Formula, System, Theory, Metastable transition level above valence band (0/-1) [eV], Metastable transition level above valence band (-1/-2) [eV]
m-HfO2, nearest-neighbor Lu_Hf–Cu_i pair, DFT (r2SCAN), 4.32, 4.06